Simulation summary

Crystal & Case & Theory & Remark & Result \\
\hline
gas-phase protolysis Pt(CH2CHCH2)2 + CH3C(O)OH → Pt(CH2CHCH2)(CH3C(O)O) + CH3CHCH2 & - & CCSD(T)//ωB97X-D3(BJ) & the same calculation in ωB97M-V missed its lab check on transition metals' reaction enthalpies & Δ_rH(298 K) -7.1 kJ/mol \\
the gas-phase abstraction Cu(iPr-amd) + Cl → Cu(CH3CH(CH3)NC(CH2)NCH(CH3)CH3) + HCl & iPr-amd: N,N'-diisopropylacetamidinate & r²SCAN-D4//ωB97X-D3(BJ) & the same calculation in ωB97M-V missed its lab check on transition metals' reaction enthalpies & Δ_rH(298 K) -50.8 kJ/mol \\
gas-phase abstraction reaction of Cl atoms with Ga(C₂H₅)₃ to give Ga(C₂H₄)(C₂H₅)₂ and HCl & - & r²SCAN-D4//ωB97X-D3(BJ) & - & Δ_rH(298 K) -74.1 kJ/mol \\
Pt(NH₂)F₅ + NH₃ → Pt(NH₂)₂F₄ + HF (gas-phase protonolysis) & - & ωB97M-V//ωB97X-D3(BJ) & this method missed its lab check on transition metals' reaction enthalpies; spin-contaminated; a species has a lower, rearranged form; strong spin-orbit coupling is left out & Δ_rH(298 K) -128.5 kJ/mol; ΔG of reaction at 100 °C and 1 bar -124.0 kJ/mol; ΔG of reaction at 200 °C and 1 bar -123.1 kJ/mol; ΔG of reaction at 300 °C and 1 bar -122.3 kJ/mol; ΔG of reaction at 400 °C and 1 bar -121.8 kJ/mol \\
oxidative addition RhH(PF₃)₃(g) + SiH₂Cl₂(g) → RhH(SiH₂Cl)Cl(PF₃)₃(g) & - & PW6B95-D3(BJ)//ωB97X-D3(BJ) & the same calculation in ωB97M-V missed its lab check on transition metals' reaction enthalpies; the path may end in a higher isomer of the product & Δ_rH(298 K) -11.7 kJ/mol \\
AlH(CH₃)(NH₂) + NH₃ → AlH(NH₂)₂ + CH₄ (gas-phase protonolysis) & - & PBE0-D3(BJ)//ωB97X-D3(BJ) & - & Δ_rH(298 K) -86.4 kJ/mol \\
MoOCl₄ + PH₃ → MoO(PH₂)Cl₃ + HCl (gas-phase protonolysis) & - & PBE0-D3(BJ)//ωB97X-D3(BJ) & the same calculation in ωB97M-V missed its lab check on transition metals' reaction enthalpies & Δ_rH(298 K) 25.6 kJ/mol \\
the gas-phase insertion TaI5 + SiHCl → Ta(SiHClI)I4 & - & ωB97M-V//ωB97X-D3(BJ) & this method missed its lab check on transition metals' reaction enthalpies; the bond is only partly broken in the product & Δ_rH(298 K) -188.3 kJ/mol; ΔG of reaction at 100 °C and 1 bar -123.4 kJ/mol; ΔG of reaction at 200 °C and 1 bar -105.4 kJ/mol; ΔG of reaction at 300 °C and 1 bar -87.5 kJ/mol; ΔG of reaction at 400 °C and 1 bar -69.7 kJ/mol \\
vapor-phase conversion of Ni(CH₂CHCH₂)₂ and SiCl(CH₃)₃ into Ni(CH₂CHCH₂)Cl and Si(CH₂CHCH₂)(CH₃)₃ by exchange of ligands & - & PBE0-D3(BJ)//ωB97X-D3(BJ) & not checked against measurements & Δ_rH(298 K) 86.5 kJ/mol \\
GeH₄ + H₂O₂ → GeH₃OOH + H₂ (gas-phase protonolysis) & - & CCSD(T)//ωB97X-D3(BJ) & - & Δ_rH(298 K) -12.7 kJ/mol \\
NbH₂F₃ + H₂ → NbH₃F₂ + HF (gas-phase protonolysis) & - & CCSD(T)//ωB97X-D3(BJ) & the same calculation in ωB97M-V missed its lab check on transition metals' reaction enthalpies & Δ_rH(298 K) 104.3 kJ/mol \\
gas-phase ligand exchange Rh(EtCp)(chd) + AlCl3 → Rh(chd)Cl + Al(EtCp)Cl2 & chd: 1,3-cyclohexadiene & PW6B95-D3(BJ)//ωB97X-D3(BJ) & not checked against measurements & Δ_rH(298 K) 124.6 kJ/mol \\
gas-phase metathesis reaction between Ti(N(CH₃)₂)4 and BCl₃ yielding Ti(N(CH₃)₂)3Cl plus BCl₂N(CH₃)₂ & - & r²SCAN-D4//ωB97X-D3(BJ) & not checked against measurements & Δ_rH(298 K) -174.5 kJ/mol \\
MoCl₃I + HI → MoCl₂I₂ + HCl (gas-phase protonolysis) & - & CCSD(T)//ωB97X-D3(BJ) & the same calculation in ωB97M-V missed its lab check on transition metals' reaction enthalpies & Δ_rH(298 K) -15.7 kJ/mol \\
SiCl(CH₃)(OH)₂ + H₂O → SiCl(OH)₃ + CH₄ (gas-phase protonolysis) & - & PW6B95-D3(BJ)//ωB97X-D3(BJ) & - & Δ_rH(298 K) -105.2 kJ/mol \\
vapor-phase conversion of RuOF₄ and AlH(CH₃)₂ into RuH(O)F₃ and Al(CH₃)₂F by exchange of ligands & - & CCSD(T)//ωB97X-D3(BJ) & not checked against measurements; a species has a lower, rearranged form & Δ_rH(298 K) -241.4 kJ/mol \\
gas-phase silylation Co(tmeda)Cl2 + SiHCl3 → Co(SiCl3)(tmeda)Cl + HCl & tmeda: tetramethylethylenediamine & PBE0-D3(BJ)//ωB97X-D3(BJ) & not checked against measurements & Δ_rH(298 K) 90.0 kJ/mol \\
the gas-phase protolysis Ta(NH2)2Br3 + NH3 → Ta(NH2)3Br2 + HBr & - & CCSD(T)//ωB97X-D3(BJ) & the same calculation in ωB97M-V missed its lab check on transition metals' reaction enthalpies & Δ_rH(298 K) 51.1 kJ/mol \\
gas-phase ligand-exchange pathway from Pt(CH₂CHCH₂)₂ + SiH₃N(CH₃)₂ to Pt(CH₂CHCH₂)(N(CH₃)₂) + SiH₃CH₂CHCH₂ & - & CCSD(T)//ωB97X-D3(BJ) & not checked against measurements & Δ_rH(298 K) 86.2 kJ/mol \\
gas-phase oxidative addition Ir(Me-amd)(CO) + H2 → IrH2(Me-amd)(CO) & Me-amd: N,N'-dimethylacetamidinate & PBE0-D3(BJ)//ωB97X-D3(BJ) & the same calculation in ωB97M-V missed its lab check on transition metals' reaction enthalpies & Δ_rH(298 K) -184.1 kJ/mol \\
gas-phase reaction Ru(cyclo[CHCHCHCHN])(EtCp) + Si(CH3)(OSiH3)3 → Ru(cyclo[CHCHCHCHN])(CH3) + Si(OSiH3)3(cyclo[C(CH2CH3)CHCHCHCH]) & second reactant: a molecular model of a methyl; surface modeled: a low-k organosilicate & PW6B95-D3(BJ)//ωB97X-D3(BJ) & not checked against measurements & Δ_rH(298 K) 373.6 kJ/mol \\
the gas-phase silylation ZrF4 + SiH2Cl2 → Zr(SiHCl2)F3 + HF & - & ωB97M-V//ωB97X-D3(BJ) & not checked against measurements; an atom bridges the metal and another atom in the product & Δ_rH(298 K) 219.1 kJ/mol; ΔG of reaction at 100 °C and 1 bar 218.5 kJ/mol; ΔG of reaction at 200 °C and 1 bar 219.0 kJ/mol; ΔG of reaction at 300 °C and 1 bar 219.4 kJ/mol; ΔG of reaction at 400 °C and 1 bar 219.9 kJ/mol \\
gas-phase addition MoO2(acac)2 + SiH2Cl2 → MoO(SiH2ClO)(acac)2Cl & acac: acetylacetonate & PBE0-D3(BJ)//ωB97X-D3(BJ) (ωB97X-V for some structures) & not checked against measurements & Δ_rH(298 K) -9.3 kJ/mol \\
vapor-phase conversion of AlH(CH₃)₂ to Al(CH₃CH(CH₃)O)(CH₃)₂ by protonolysis with CH₃CH(CH₃)OH (byproduct H₂) & - & ωB97M-V//ωB97X-D3(BJ) & - & Δ_rH(298 K) -133.2 kJ/mol; ΔG of reaction at 100 °C and 1 bar -116.1 kJ/mol; ΔG of reaction at 200 °C and 1 bar -110.9 kJ/mol; ΔG of reaction at 300 °C and 1 bar -105.9 kJ/mol; ΔG of reaction at 400 °C and 1 bar -101.0 kJ/mol \\